Compound & Symmetry & Case & Theory & Remark & E_surf [J m⁻²] & experiment \\
\hline
NiAgCu4 & Cm, #8 & (010) surface plane, 3.7 Å thin film & EAM (force field) & - & 1.52 & - \\
MnPd4Zn & P21/m, #11 & (010) surface plane, 8.3 Å thin film & DFT-r2SCAN & not the ground state; doubtful: it includes the strain energy of another functional's geometry & 1.57 & - \\
Co3Cu & Pm-3m, #221 & (111) surface plane, 6.1 Å thin film & MACE-MPA-0 (machine-learned potential) & - & 1.86 & - \\
D022-TiGa3 & I4/mmm & (100) surface, 3.8 Å film & DFT-r2SCAN & doubtful: it includes the strain energy of another functional's geometry & 1.56 & - \\
ordered Hf0.5Zr0.5N & R-3m, #166 & (10-10) surface plane, 5.5 Å thin film & DFT-PBEsol & - & 2.90 & - \\
CsRbSiBrI5 & Imm2, #44 & (010) surface plane, 15.9 Å thin film & PET-OMat-S+D3(BJ) (machine-learned potential) & - & 0.17 & - \\
cubic disilver oxide & Pn-3m, #224 & (111) surface plane, 8.3 Å thin film & DFT-PBE & - & 0.48 & - \\
YNi2Si2 & I4/mmm, #139 & (100) surface plane, 4.0 Å thin film & DFT (LDA) & - & 2.14 & - \\
Nb3S4 & P63/m, #176 & (0001) surface plane, 6.7 Å thin film & DFT-r2SCAN & - & 1.12 & - \\
Ruddlesden-Popper distrontium titanate & I4/mmm, #139 & (001) surface plane, 6.3 Å thin film & PET-MAD-S 1.6+D3(BJ) (machine-learned potential) & - & 0.94 & - \\
ordered AlP0.25As0.75 & Cm, #8 & (010) surface plane, 4.0 Å thin film & DFT-PBEsol & - & 0.68 & - \\
BaRh2AsP & I4mm, #107 & (100) surface plane, 7.9 Å thin film & PW91 & doubtful: it includes the strain energy of another functional's geometry & 0.89 & - \\
Co2FeAl & P4/mmm, #123 & (110) surface plane, 6.1 Å thin film & DFT-PBEsol & doubtful: it includes the strain energy of another functional's geometry & 2.71 & - \\
Ge3SSeTe & P3m1, #156 & (11-20) surface plane, 9.9 Å thin film & DFT-PBE & doubtful: it includes the strain energy of another functional's geometry & 0.22 & - \\
ordered Ba0.5Sr0.5O & P4/mmm, #123 & (110) surface plane, 13.6 Å thin film & DFT-PBE & - & 0.33 & - \\
ordered HgS0.5Se0.5 & P3m1, #156 & (11-20) surface plane, 6.4 Å thin film & SevenNet-l3i5 (machine-learned potential) & - & 0.11 & - \\
Sr2HfSnO6 & I4/m & (100) surface, 5.8 Å film & SevenNet-0+D3(BJ) (machine-learned potential) & - & 1.25 & - \\
ordered Ga0.75In0.25N & Cm, #8 & (010) surface plane, 5.0 Å thin film & DFT-r2SCAN & doubtful: it includes the strain energy of another functional's geometry & 1.75 & - \\
TaNbCN & Cm & (010) surface, 4.5 Å film & PET-MAD-S 1.6 (machine-learned potential) & - & 3.31 & - \\
fcc elemental lithium & - & (001) surface plane, 6.5 Å thin film & DFT-PBEsol & - & 0.51 & - \\
hcp Pb & P63/mmc & (0001) surface, 8.8 Å film & DFT (LDA) & - & 0.54 & Pb (Fm-3m): mean surface energy 0.62 J/m² (high temperature, near melting point) \\
D022 tantalum trialuminide & I4/mmm, #139 & (100) surface plane, 15.3 Å thin film & DFT-PBEsol & - & 2.15 & - \\
ZrMoCN & P3m1, #156 & (11-20) surface plane, 7.5 Å thin film & DFT (LDA) & - & 3.00 & - \\
thortveitite-type magnesium diarsenate & - & (110) surface plane, 5.2 Å thin film & DFT-PBE & doubtful: the cells may differ in a second way, such as a distortion that only some of them made, so their differences needn't come from the stated change & 0.51 & - \\